Relaxed structures from a DFT study of an O vacancy holding one H in amorphous In-Si oxide (In:Si = 14:1)

They can include metastable forms and reference structures, such as a clean host or a free molecule. Learned potentials proposed many of the starting structures, and made any amorphous part.

A periodic cell (HIn56O91Si4, charge +1), relaxed in r2SCAN:
152
Lattice="12.5708 0 0 0 12.5708 0 0 0 12.5708" pbc="T T T"
In 8.839 5.038 0.034
O 11.115 7.866 0.104
O 8.008 7.133 0.203
O 12.161 10.424 0.204
O 1.389 0.389 0.251
O 11.018 5.275 0.545
In 5.385 3.386 0.834
In 12.145 1.182 1.131
O 1.784 4.609 1.211
In 2.32 6.589 1.217
O 4.254 10.585 1.247
In 3.26 12.459 1.167
O 8.34 1.091 1.342
O 3.517 2.163 1.337
O 5.278 5.492 1.303
Si 11.183 6.734 1.262
O 2.062 8.645 1.671
In 8.362 8.613 1.746
O 5.952 7.96 1.948
In 7.033 12.207 1.967
O 8.526 4.558 2.07
O 0.002 6.795 2.087
H 7.221 10.286 2.098
In 11.759 10.358 2.194
O 9.949 7.028 2.265
O 6.213 2.603 2.549
O 0.518 2.291 2.616
Si 5.349 6.523 2.552
O 9.837 9.855 2.641
In 8.362 2.625 2.734
In 2.367 3.331 2.79
O 11.918 12.36 2.807
O 3.809 6.934 2.876
In 5.01 9.699 2.909
O 2.682 12.327 3.116
O 10.307 2.017 3.173
Si 1.909 8.819 3.281
O 5.619 11.749 3.53
In 8.732 5.861 3.631
O 0.531 9.649 3.61
O 3.919 4.368 3.665
O 6.24 5.957 3.807
O 8.126 7.933 3.845
In 11.708 3.378 3.857
In 0.976 0.618 4.042
O 3.18 9.566 3.958
In 12.396 6.474 4.115
O 8.191 12.396 4.066
O 1.655 7.473 4.217
In 10.326 0.135 4.306
O 0.963 4.636 4.29
In 5.726 3.678 4.355
O 10.713 5.15 4.447
In 4.094 0.377 4.529
O 2.57 2 4.574
In 9.78 9.082 4.608
In 3.144 6.038 4.715
O 7.837 3.174 4.784
O 5.719 9.341 4.902
O 10.879 10.811 5.046
In 7.063 10.9 5.115
O 11.252 7.757 5.344
O 5.458 1.727 5.383
O 12.424 2.143 5.373
In 6.705 7.493 5.536
In 7.644 1.202 5.718
In 0.177 10.009 5.741
O 0.936 11.959 5.714
O 8.318 5.961 5.768
O 4.44 7.259 5.895
In 1.658 3.365 5.984
In 3.795 9.364 5.999
O 9.76 1.113 6.082
O 8.228 9.38 6.081
O 3.777 11.774 6.274
O 5.79 4.339 6.44
O 2.942 4.954 6.443
In 10.341 6.093 6.472
In 7.895 4.066 6.82
O 1.853 9.184 6.761
O 6.838 12.044 6.802
In 11.171 2.241 7.149
In 1.968 0.196 7.337
O 2.775 2.188 7.402
In 5.051 2.475 7.367
O 9.988 4.16 7.373
O 11.595 9.805 7.55
O 7.318 2.084 7.608
O 0.217 3.646 7.602
In 4.525 5.85 7.561
O 12.105 6.215 7.699
O 6.433 7.164 7.664
O 12.555 0.809 8
O 9.675 7.53 8.007
In 8.961 9.587 8.006
In 5.066 11.745 7.986
O 4.537 9.706 8.067
O 9.414 11.574 8.206
In 11.46 11.705 8.336
Si 0.193 4.973 8.535
In 11.685 8.06 8.655
In 2.396 9.289 8.805
In 8.03 0.442 8.915
O 4.699 1.037 8.855
O 4.606 4.06 8.881
O 7.801 4.494 8.94
O 1.752 5.244 8.853
O 2.281 11.405 8.869
O 3.659 7.377 9.042
In 7.946 6.602 9.08
O 10.399 1.997 9.221
In 2.635 3.266 9.252
In 5.583 8.357 9.344
O 6.419 11.667 9.631
In 9.832 4.034 9.663
O 0.91 8.031 9.657
O 7.868 8.858 9.683
O 11.94 4.657 9.927
O 1.688 1.616 10.236
O 6.123 6.439 10.224
In 6.247 3.774 10.255
O 10.925 9.211 10.337
O 12.191 11.926 10.311
O 7.227 1.803 10.445
In 12.047 1.547 10.454
In 2.506 6.401 10.49
O 9.371 6.081 10.595
In 1.784 11.982 10.841
O 8.847 12.101 10.816
In 5.392 0.676 10.907
O 2.319 4.285 11.133
O 2.117 9.815 11.163
In 9.417 8.075 11.342
O 5.634 9.123 11.347
In 7.22 10.63 11.306
O 4.728 2.66 11.512
O 9.494 3.324 11.609
In 0.248 8.736 11.64
In 10.577 11.156 11.581
O 3.692 12.32 11.667
In 8.775 1.382 11.912
O 1.043 6.733 12
O 6.808 4.465 12.123
In 0.236 4.739 12.077
O 10.806 0.659 12.244
In 2.351 2.417 12.163
O 0.101 2.688 12.184
In 5.955 6.742 12.244
O 3.754 7.192 12.196
In 3.767 9.341 12.312
O 8.847 9.816 12.426
O 6.442 12.194 12.527

A periodic cell (HIn56O91Si4, charge +1), relaxed in HSE06:
152
Lattice="12.5708 0 0 0 12.5708 0 0 0 12.5708" pbc="T T T"
In 8.85 5.047 0.049
O 11.122 7.823 0.049
O 7.996 7.139 0.196
O 12.113 10.381 0.228
O 1.36 0.311 0.264
O 11.053 5.25 0.533
In 5.385 3.41 0.841
In 12.185 1.17 1.126
O 1.761 4.66 1.247
In 2.327 6.604 1.215
Si 11.188 6.718 1.229
O 4.213 10.59 1.218
In 3.233 12.459 1.183
O 8.26 1.127 1.328
O 3.487 2.19 1.317
O 5.296 5.508 1.318
O 2.07 8.634 1.685
In 8.389 8.597 1.742
In 7.026 12.188 1.935
O 5.93 7.99 1.971
O 8.54 4.547 2.078
O 12.546 6.83 2.089
H 7.255 10.297 2.095
O 9.926 6.998 2.196
In 11.775 10.377 2.227
O 0.501 2.301 2.62
O 6.2 2.659 2.556
Si 5.342 6.547 2.561
O 9.868 9.815 2.643
In 8.34 2.626 2.752
In 2.356 3.344 2.771
O 11.925 12.376 2.823
O 3.795 6.919 2.875
In 4.989 9.724 2.894
O 2.695 12.357 3.13
O 10.268 2.012 3.219
Si 1.915 8.798 3.292
O 5.615 11.752 3.502
In 8.763 5.86 3.624
O 0.552 9.647 3.62
O 3.899 4.362 3.688
O 6.223 5.979 3.817
O 8.157 7.914 3.839
In 11.69 3.361 3.868
In 0.983 0.649 4.047
O 3.189 9.545 3.96
In 12.391 6.455 4.101
O 8.196 12.391 4.073
O 1.65 7.454 4.217
In 10.323 0.137 4.327
O 0.939 4.629 4.299
In 5.704 3.671 4.372
O 10.709 5.134 4.433
In 4.088 0.378 4.553
O 2.563 2.021 4.566
In 9.805 9.077 4.613
In 3.146 6.038 4.721
O 7.809 3.143 4.802
O 5.728 9.336 4.885
O 10.915 10.807 5.017
In 7.066 10.892 5.077
O 11.219 7.701 5.325
O 5.445 1.721 5.399
O 12.42 2.151 5.382
In 6.708 7.475 5.509
In 7.65 1.185 5.732
In 0.229 10.074 5.738
O 0.998 11.995 5.705
O 8.316 5.938 5.758
O 4.445 7.251 5.894
In 1.657 3.374 5.976
In 3.826 9.354 5.995
O 9.764 1.101 6.103
O 8.246 9.4 6.05
O 3.793 11.78 6.289
O 5.791 4.319 6.451
O 2.934 4.963 6.452
In 10.327 6.087 6.476
O 1.89 9.201 6.734
In 7.895 4.049 6.82
O 6.846 12.017 6.765
In 11.179 2.228 7.161
In 1.967 0.203 7.371
O 2.767 2.191 7.404
In 5.053 2.463 7.38
O 9.979 4.156 7.375
O 11.691 9.827 7.541
O 7.328 2.06 7.617
O 0.213 3.656 7.601
In 4.535 5.839 7.55
O 6.434 7.167 7.648
O 12.061 6.217 7.746
O 12.53 0.767 7.978
O 9.662 7.563 7.995
In 8.889 9.587 7.995
In 5.108 11.74 7.964
O 4.538 9.713 8.07
O 9.413 11.544 8.246
In 11.454 11.677 8.382
Si 0.163 4.968 8.553
In 11.671 8.091 8.645
O 4.718 1.014 8.843
In 2.387 9.287 8.774
In 8.057 0.447 8.941
O 4.606 4.05 8.883
O 7.8 4.497 8.936
O 1.719 5.248 8.877
O 2.236 11.388 8.886
O 3.645 7.368 9.04
In 7.934 6.605 9.07
O 10.422 2.013 9.238
In 2.607 3.292 9.223
In 5.563 8.35 9.338
O 6.448 11.683 9.62
In 9.832 4.043 9.669
O 0.899 8.082 9.653
O 7.84 8.859 9.669
O 11.932 4.626 9.943
O 1.664 1.614 10.181
O 6.12 6.46 10.211
In 6.264 3.77 10.257
O 10.914 9.224 10.328
O 12.174 11.946 10.342
In 12.051 1.557 10.469
O 7.25 1.805 10.452
In 2.515 6.386 10.492
O 9.348 6.095 10.583
O 8.854 12.115 10.848
In 5.424 0.687 10.897
In 1.771 11.964 10.851
O 2.349 4.25 11.138
O 2.126 9.836 11.213
In 9.418 8.076 11.329
O 5.598 9.168 11.301
In 7.216 10.622 11.293
O 4.796 2.68 11.524
O 9.468 3.342 11.606
In 0.246 8.735 11.633
In 10.57 11.163 11.607
O 3.621 0.03 11.68
In 8.797 1.398 11.926
O 1.066 6.728 11.983
In 2.443 2.31 12.072
O 6.808 4.505 12.115
In 0.298 4.701 12.118
O 0.161 2.653 12.182
In 5.975 6.687 12.233
O 3.776 7.17 12.196
O 10.801 0.666 12.285
In 3.773 9.29 12.32
O 8.834 9.803 12.411
O 6.403 12.151 12.51

A periodic cell (In56O92Si4), relaxed in r2SCAN:
152
Lattice="12.5708 0 0 0 12.5708 0 0 0 12.5708" pbc="T T T"
In 8.882 5.052 0.089
O 11.116 7.836 0.091
O 8.035 7.148 0.194
O 12.227 10.41 0.213
O 1.353 0.366 0.323
O 10.38 0.375 0.402
O 11.063 5.236 0.551
In 5.585 3.273 0.887
In 12.107 1.192 1.111
O 7.639 1.535 1.113
In 2.265 6.592 1.236
O 4.185 10.598 1.214
O 1.726 4.618 1.256
O 5.209 5.375 1.332
Si 11.188 6.71 1.255
In 3.21 12.446 1.267
O 3.548 2.116 1.372
O 2.023 8.657 1.668
O 5.851 7.854 1.843
In 8.364 8.641 1.756
In 6.896 12.284 1.86
O 8.447 4.523 2.089
O 12.565 6.813 2.096
O 9.929 6.94 2.232
In 11.837 10.425 2.212
Si 5.265 6.46 2.537
O 7.191 10.266 2.513
O 0.482 2.333 2.589
O 9.988 9.716 2.604
In 8.249 2.592 2.82
O 6.083 2.69 2.77
In 2.375 3.308 2.754
In 5.09 9.721 2.841
O 3.726 6.875 2.86
O 11.93 12.399 2.88
O 10.234 2.059 3.105
O 2.589 12.312 3.201
Si 1.924 8.848 3.284
O 5.476 11.936 3.436
In 8.694 5.829 3.643
O 0.589 9.732 3.649
In 11.659 3.403 3.805
O 3.788 4.378 3.802
O 6.154 5.974 3.829
O 8.14 7.874 3.842
O 8.164 0.079 3.859
O 3.241 9.544 3.912
In 0.923 0.655 4.101
In 12.363 6.484 4.12
O 1.617 7.516 4.225
In 10.291 0.174 4.267
O 0.893 4.665 4.317
In 5.635 3.773 4.471
O 10.663 5.156 4.46
In 4.049 0.427 4.563
O 2.518 2.026 4.58
In 9.816 9.052 4.58
In 7.16 10.886 4.718
In 3.083 6.098 4.764
O 7.79 3.226 4.854
O 5.696 9.394 4.912
O 10.85 10.831 5.023
O 12.346 2.162 5.338
O 11.253 7.74 5.381
O 5.384 1.778 5.475
In 6.7 7.563 5.527
In 7.561 1.208 5.691
O 8.265 5.977 5.803
In 0.175 10.103 5.762
O 0.88 12.061 5.84
O 4.423 7.295 5.912
O 9.68 1.135 6.027
In 1.638 3.412 5.954
In 3.808 9.42 5.979
O 8.245 9.426 5.988
O 3.731 11.828 6.34
O 5.75 4.379 6.532
O 2.866 5.029 6.517
In 10.291 6.115 6.484
O 6.872 11.943 6.487
O 1.867 9.219 6.729
In 7.866 4.073 6.843
In 11.09 2.236 7.084
In 1.997 0.246 7.439
O 2.751 2.243 7.403
In 5.038 2.471 7.448
O 9.958 4.173 7.377
O 0.178 3.657 7.54
O 7.294 2.062 7.622
In 4.511 5.888 7.573
O 11.633 9.82 7.57
O 6.41 7.252 7.679
O 11.994 6.194 7.82
In 5.282 11.752 7.832
In 8.955 9.714 7.912
O 9.642 7.618 7.974
O 12.483 0.92 8.098
O 4.443 9.801 8.136
O 9.575 11.633 8.239
Si 0.126 4.921 8.547
In 11.658 11.633 8.552
In 11.643 8.083 8.688
O 4.621 0.926 8.826
In 2.335 9.323 8.788
O 4.596 4.066 8.939
O 7.763 4.56 8.941
O 1.663 5.242 8.918
O 1.648 11.35 8.897
In 8.303 0.605 8.966
O 3.628 7.357 9.037
In 7.938 6.687 9.075
O 10.21 1.994 9.162
In 2.608 3.332 9.227
In 5.519 8.382 9.346
O 6.598 11.746 9.478
In 9.76 4.059 9.663
O 0.903 8.033 9.67
O 7.91 8.952 9.657
O 11.924 4.402 9.911
O 1.736 1.63 10.165
In 12.135 1.781 10.154
In 6.268 3.8 10.286
O 6.138 6.508 10.257
O 7.248 1.852 10.444
O 10.984 9.266 10.373
O 9.409 6.123 10.545
In 2.482 6.399 10.511
O 12.047 12.202 10.551
In 5.458 0.642 10.835
O 8.902 12.184 10.841
In 1.658 11.979 10.959
O 2.325 4.204 11.183
O 2.145 9.848 11.166
In 7.283 10.618 11.165
In 9.438 8.104 11.339
O 5.587 9.233 11.263
O 4.839 2.649 11.56
O 9.494 3.348 11.612
O 3.587 0.085 11.682
In 0.252 8.715 11.658
In 10.529 11.204 11.77
In 8.792 1.422 11.978
In 2.649 2.236 12.039
O 1.014 6.676 11.999
O 12.466 2.564 12.08
O 6.845 4.527 12.138
In 0.303 4.588 12.163
O 3.744 7.161 12.195
In 5.97 6.663 12.305
In 3.777 9.288 12.318
O 8.846 9.834 12.413
O 6.387 12.054 12.412

A periodic cell (HIn56O91Si4, charge -1), relaxed in r2SCAN:
152
Lattice="12.5708 0 0 0 12.5708 0 0 0 12.5708" pbc="T T T"
O 11.14 7.728 0.038
O 10.517 0.541 0.109
In 8.573 5.051 0.237
O 1.436 0.314 0.35
O 12.176 10.361 0.362
O 11.023 5.176 0.678
In 5.045 3.432 0.82
In 2.667 6.577 1.037
O 7.774 1.276 1.059
O 4.096 10.32 1.226
In 3.288 12.316 1.227
In 12.002 1.188 1.29
Si 10.903 6.699 1.256
O 6.483 7.237 1.291
In 6.012 0.313 1.499
O 3.256 2.552 1.499
O 4.535 5.457 1.467
O 9.295 6.79 1.601
O 1.449 5.038 1.689
O 2.054 8.442 1.717
In 8.248 8.657 1.82
O 8.497 4.276 2.116
Si 5.553 6.403 2.345
O 11.843 7.189 2.436
H 6.848 9.773 2.38
In 11.755 10.301 2.35
O 5.971 2.586 2.554
O 0.49 2.327 2.663
O 9.841 9.7 2.74
In 8.242 2.322 2.763
In 4.96 9.636 2.923
O 11.962 12.303 2.909
O 10.286 1.951 2.962
In 2.202 3.566 2.986
O 4.588 7.461 3.121
O 2.66 12.367 3.203
Si 1.928 8.704 3.294
O 5.604 11.832 3.402
O 6.38 5.587 3.485
In 8.578 5.642 3.679
O 0.556 9.494 3.688
In 11.554 3.302 3.891
O 8.231 7.746 3.898
O 8.316 0.193 3.988
O 3.131 9.56 3.976
In 0.966 0.632 4.121
O 3.754 4.495 4.057
In 12.508 6.346 4.144
O 1.852 7.245 4.074
In 5.661 3.697 4.372
O 10.591 5.13 4.4
In 10.43 0.2 4.519
In 4.106 0.452 4.52
O 0.754 4.449 4.489
In 7.189 11.071 4.649
O 2.482 2.056 4.74
In 9.951 8.966 4.694
O 7.807 3.234 4.776
In 3.591 6.399 4.874
O 5.712 9.533 4.943
O 11.013 10.767 5.074
O 11.935 1.711 5.209
O 5.41 1.801 5.433
O 11.417 7.644 5.396
In 7.606 1.29 5.736
In 6.937 7.823 5.65
O 8.327 9.684 5.77
In 0.292 10.02 5.793
O 1.014 11.997 5.846
O 8.233 5.98 5.893
In 3.855 9.694 5.998
In 2.012 3.607 6.091
O 4.925 7.27 6.223
O 3.805 11.921 6.31
O 9.587 1.038 6.367
O 6.854 12.047 6.43
O 5.739 4.332 6.544
In 10.357 6.079 6.463
O 2.924 5.372 6.575
O 2.008 9.028 6.556
In 7.866 4.109 6.867
In 11.124 2.192 7.154
O 0.257 3.581 7.292
O 9.989 4.105 7.313
In 2.016 0.336 7.433
In 5.104 2.418 7.485
O 2.893 2.309 7.597
O 9.659 7.803 7.628
O 7.293 2.131 7.694
O 6.965 8.313 7.713
In 4.575 5.764 7.811
O 12.096 6.042 7.805
O 12.247 9.633 7.792
In 5.372 11.73 7.824
In 8.516 9.868 7.903
O 4.261 9.963 8.126
O 12.504 0.912 8.151
O 9.778 11.486 8.199
Si 0.247 4.733 8.443
In 1.968 9.232 8.644
In 11.814 11.494 8.578
In 8.503 0.511 8.842
In 11.438 7.901 8.792
O 1.659 11.369 8.811
O 4.72 0.809 8.865
O 7.906 4.736 8.949
O 1.785 4.934 8.95
O 3.46 7.419 8.924
In 5.338 8.472 9.037
O 7.046 11.312 9.03
O 4.805 3.933 9.075
In 8.094 6.908 9.055
O 10.171 2.001 9.311
O 5.961 6.5 9.55
In 9.902 4.232 9.615
In 2.93 3.194 9.672
O 0.775 7.807 9.686
O 12.031 4.087 9.759
O 10.103 6.435 9.9
O 8.323 8.952 9.852
In 12.146 1.787 10.225
O 1.75 1.573 10.314
In 6.614 3.687 10.266
O 7.143 1.665 10.437
In 2.319 6.447 10.401
O 11.14 9.396 10.475
O 12.123 12.199 10.559
O 8.951 12.104 10.81
In 5.255 0.588 10.891
In 1.653 11.91 10.902
O 5.723 9.065 11.037
O 1.998 9.731 11.042
In 7.426 10.534 11.064
In 9.57 8.101 11.328
O 9.006 3.541 11.433
O 4.361 2.398 11.529
O 2.296 4.319 11.469
O 3.661 11.836 11.485
O 8.011 6.66 11.553
In 0.265 8.69 11.729
In 5.907 6.808 11.761
In 10.621 11.192 11.75
In 8.783 1.407 11.859
O 3.82 7.29 11.929
In 3.904 9.641 11.901
O 6.334 4.598 12.127
O 1.089 6.716 12.1
O 12.556 2.641 12.243
O 6.317 11.887 12.162
In 2.179 2.269 12.332
In 0.331 4.728 12.454
O 8.769 9.672 12.555

A periodic cell (HIn56O91Si4, charge -1), relaxed in HSE06:
152
Lattice="12.5708 0 0 0 12.5708 0 0 0 12.5708" pbc="T T T"
O 11.153 7.734 0.039
O 10.568 0.568 0.123
In 8.585 5.045 0.235
O 1.507 0.331 0.318
O 12.158 10.364 0.384
O 11.042 5.18 0.627
In 5.064 3.446 0.847
In 2.681 6.58 1.003
O 7.781 1.253 1.095
In 12.157 1.134 1.206
Si 10.921 6.686 1.241
O 4.086 10.299 1.223
In 3.335 12.322 1.244
O 6.481 7.254 1.296
In 6.02 0.279 1.49
O 3.25 2.606 1.479
O 4.549 5.48 1.451
O 1.49 5.031 1.636
O 9.317 6.784 1.596
O 2.057 8.397 1.75
In 8.253 8.64 1.83
O 8.521 4.288 2.119
Si 5.559 6.409 2.349
O 11.877 7.12 2.42
H 6.858 9.76 2.437
In 11.75 10.329 2.377
O 0.451 2.348 2.642
O 5.985 2.627 2.566
O 9.865 9.65 2.733
In 8.206 2.351 2.779
In 4.947 9.624 2.928
O 11.981 12.332 2.88
In 2.186 3.577 2.971
O 10.2 1.953 3.099
O 4.599 7.458 3.138
O 2.648 12.404 3.2
Si 1.917 8.682 3.317
O 5.577 11.804 3.417
O 6.39 5.577 3.47
In 8.582 5.646 3.685
O 0.545 9.479 3.693
In 11.535 3.294 3.894
O 8.228 7.736 3.917
O 8.285 0.139 4.026
O 3.759 4.506 4.028
O 3.116 9.562 3.97
In 0.954 0.659 4.117
O 1.839 7.247 4.134
In 12.484 6.351 4.168
In 5.651 3.702 4.39
O 10.579 5.118 4.417
In 10.405 0.233 4.5
In 4.098 0.462 4.513
O 0.739 4.458 4.464
O 2.462 2.085 4.714
In 9.931 8.985 4.698
In 7.146 11.054 4.676
O 7.772 3.215 4.804
In 3.595 6.387 4.877
O 5.675 9.515 4.971
O 11.012 10.788 5.02
O 11.952 1.723 5.218
O 5.388 1.801 5.429
O 11.362 7.632 5.386
In 7.607 1.268 5.746
In 6.934 7.816 5.669
O 8.315 9.682 5.787
In 0.273 10.061 5.786
O 1.024 12.012 5.826
O 8.221 5.96 5.907
In 3.815 9.793 5.979
In 1.983 3.606 6.07
O 4.975 7.172 6.217
O 9.595 1.046 6.348
O 3.796 11.961 6.321
O 6.809 12.047 6.435
In 10.319 6.08 6.472
O 5.745 4.292 6.567
O 2.949 5.328 6.567
O 1.996 9.09 6.553
In 7.862 4.088 6.885
In 11.111 2.187 7.153
O 0.239 3.592 7.276
O 9.972 4.102 7.334
In 1.992 0.334 7.425
In 5.104 2.395 7.479
O 2.877 2.294 7.571
O 9.65 7.805 7.647
O 7.295 2.104 7.697
O 6.969 8.303 7.732
In 4.595 5.737 7.797
O 12.056 6.053 7.797
O 12.208 9.665 7.773
In 8.511 9.862 7.921
In 5.375 11.727 7.853
O 12.494 0.903 8.149
O 4.28 9.959 8.097
O 9.757 11.493 8.226
Si 0.204 4.743 8.423
In 1.963 9.242 8.627
In 11.788 11.503 8.594
In 11.423 7.917 8.792
O 1.67 11.366 8.802
In 8.497 0.516 8.894
O 4.756 0.816 8.876
O 1.736 4.969 8.923
O 3.455 7.416 8.901
O 7.885 4.711 8.981
In 5.325 8.455 9.022
O 7.062 11.32 9.044
O 4.773 3.914 9.069
In 8.088 6.9 9.083
O 10.185 1.988 9.311
In 2.862 3.232 9.583
In 9.88 4.215 9.63
O 5.956 6.495 9.554
O 12.006 4.078 9.732
O 0.769 7.843 9.66
O 10.084 6.435 9.903
O 8.334 8.948 9.863
In 12.165 1.791 10.211
O 1.781 1.582 10.281
In 6.56 3.67 10.278
In 2.31 6.467 10.372
O 7.172 1.676 10.462
O 11.14 9.402 10.489
O 12.156 12.205 10.561
In 5.278 0.59 10.904
In 1.693 11.914 10.875
O 8.969 12.11 10.857
O 5.71 9.066 11.007
O 1.997 9.738 11.063
In 7.438 10.521 11.069
In 9.572 8.099 11.344
O 2.308 4.322 11.4
O 3.688 11.822 11.437
O 9.06 3.525 11.473
O 4.439 2.4 11.569
O 8.011 6.659 11.569
In 0.262 8.704 11.727
In 5.911 6.805 11.765
In 10.648 11.216 11.76
In 8.803 1.411 11.909
O 3.829 7.289 11.908
In 3.919 9.658 11.889
O 6.348 4.597 12.128
O 1.097 6.719 12.065
O 6.336 11.873 12.147
O 0.059 2.639 12.202
In 2.269 2.29 12.276
In 0.357 4.722 12.445
O 8.742 9.641 12.567

A periodic cell (HIn56O91Si4, charge +1), relaxed in r2SCAN:
152
Lattice="12.5708 0 0 0 12.5708 0 0 0 12.5708" pbc="T T T"
O 11.065 7.869 0.138
O 8.402 9.634 0.053
In 8.563 5.096 0.265
O 1.373 0.381 0.375
O 12.139 10.459 0.369
O 10.965 5.248 0.555
O 7.746 1.259 0.933
In 5.125 3.348 0.922
In 2.656 6.564 1.05
In 7.802 11.718 1.114
H 9.624 11.717 1.175
In 11.976 1.268 1.264
Si 10.878 6.72 1.261
O 4.154 10.489 1.31
In 3.171 12.361 1.268
O 6.325 7.378 1.389
O 4.524 5.397 1.487
O 3.31 2.297 1.581
O 1.523 4.947 1.622
O 9.28 6.752 1.686
O 2.095 8.464 1.694
In 8.149 8.569 1.887
O 8.469 4.249 2.118
In 11.648 10.34 2.344
Si 5.484 6.366 2.384
O 11.917 7.072 2.399
O 6.91 10.327 2.523
O 0.468 2.314 2.71
In 8.121 2.283 2.704
O 5.972 2.637 2.676
O 9.823 9.543 2.724
O 10.219 1.94 2.914
In 4.914 9.434 2.862
O 11.941 12.346 2.851
In 2.203 3.525 2.985
O 4.46 7.371 3.164
Si 1.873 8.715 3.267
O 2.828 12.413 3.28
O 6.365 5.605 3.508
O 0.5 9.511 3.633
In 8.557 5.599 3.705
O 8.223 0.165 3.88
In 11.498 3.292 3.898
O 8.13 7.734 3.926
O 3.078 9.594 3.919
In 0.899 0.613 4.112
O 3.698 4.477 4.117
O 1.795 7.266 4.065
In 12.474 6.33 4.177
In 5.652 3.769 4.441
O 10.563 5.12 4.428
In 10.366 0.224 4.477
O 0.726 4.442 4.486
In 7.266 10.928 4.547
In 3.942 0.714 4.724
In 9.916 8.914 4.693
O 2.331 2.079 4.8
O 7.795 3.22 4.809
In 3.493 6.407 4.933
O 5.614 9.58 4.872
O 10.953 10.77 4.972
O 11.851 1.7 5.215
O 11.397 7.644 5.411
O 5.36 1.899 5.503
In 7.542 1.254 5.692
In 6.88 7.791 5.679
O 8.314 9.651 5.797
In 0.218 10.004 5.753
O 0.968 11.983 5.816
O 8.22 5.962 5.907
In 3.763 9.85 5.922
In 1.934 3.655 6.133
O 6.536 12.054 6.101
O 4.918 7.216 6.232
O 9.516 0.973 6.35
O 3.688 12.027 6.37
In 10.322 6.079 6.49
O 1.972 9.053 6.497
O 5.732 4.328 6.619
O 2.882 5.386 6.639
In 7.858 4.072 6.88
In 11.067 2.156 7.179
O 0.193 3.587 7.333
O 9.966 4.084 7.339
In 1.912 0.366 7.457
O 2.87 2.32 7.606
In 5.104 2.42 7.602
O 9.649 7.819 7.645
O 7.274 2.054 7.672
O 6.952 8.293 7.731
In 4.572 5.745 7.836
O 12.22 9.628 7.772
In 5.349 11.767 7.789
O 12.013 6.053 7.865
In 8.579 9.822 7.89
O 4.258 9.987 8.028
O 12.465 0.909 8.166
O 9.785 11.476 8.251
Si 0.168 4.737 8.486
In 1.942 9.24 8.583
In 11.823 11.484 8.572
In 8.514 0.523 8.835
O 1.693 11.366 8.827
O 7.855 4.748 8.945
O 3.398 7.443 8.907
In 11.399 7.923 8.853
O 7.098 11.343 8.867
O 4.744 0.78 8.964
O 1.699 4.993 8.968
In 5.263 8.464 8.969
O 4.746 3.928 9.142
In 8.05 6.912 9.083
O 10.12 1.993 9.339
In 2.803 3.252 9.621
In 9.871 4.286 9.602
O 5.908 6.507 9.586
O 0.758 7.902 9.729
O 11.978 4.09 9.816
O 8.319 8.953 9.842
O 10.038 6.485 9.955
In 6.574 3.755 10.331
O 1.717 1.609 10.352
O 7.132 1.712 10.421
In 12.046 1.761 10.408
In 2.296 6.5 10.419
O 11.079 9.435 10.522
O 12.188 12.149 10.524
O 5.608 9.129 10.943
In 7.33 10.492 10.875
In 1.699 11.968 10.909
O 8.883 12.1 10.914
In 5.335 0.632 11.013
O 2.016 9.822 11.153
O 8.929 3.662 11.386
O 2.354 4.386 11.438
In 9.506 8.178 11.399
O 7.951 6.739 11.638
O 4.452 2.404 11.684
In 10.658 11.338 11.737
O 3.663 12.013 11.708
In 8.808 1.581 11.76
In 5.858 6.826 11.783
In 0.237 8.771 11.762
O 3.809 7.351 11.987
In 3.904 9.703 12.001
O 1.058 6.773 12.12
O 10.76 0.978 12.21
O 6.332 4.641 12.199
O 6.326 11.756 12.174
In 2.239 2.352 12.349
O 0.114 2.755 12.322
In 0.313 4.802 12.419
